Simulation summary

Q: What does LAK ΔSCF on r2SCAN geometries give for a Hf atom (bonded to 4 O at 1.98 to 2.29 Å, 1 Al at 2.91 Å and 1 Ti at 3.27 Å; 2.6 Å into the monoclinic HfO2(001) from the electrode's outer plane) in a stack of monoclinic HfO2(001) between Ti3AlC(001) electrodes (remark: atoms' shifts narrowly missed their lab check; one small model of the interface; the stack's own moments are left out; a final state screened by an electron from the metal, up to 1 eV under the poorly screened one; the oxide's binding energies are probably too high)?
A: The Hf 4f binding-energy shift from gaseous HfF₄ (Fermi-level reference for the solid, vacuum-level reference for the gas) is -8.92 eV.